orthorhombic CrCd2NaF8 in Cmmm; r²SCAN+U; DOS effective mass md* of the conduction band: 1.1 m_e; conduction-band effective DOS at 300 K: 2.9e+19 cm^-3; energy separation to the next conduction band of the same spin: 0.72 eV; energy separation to the opposite-spin conduction band minimum: 0.31 eV; hole mass: 27 m_e; hole density-of-states effective mass: 17 m_e
monoclinic YS2H in P21/m; r²SCAN with spin–orbit coupling; bandgap (r2SCAN, SOC included): 2.44 eV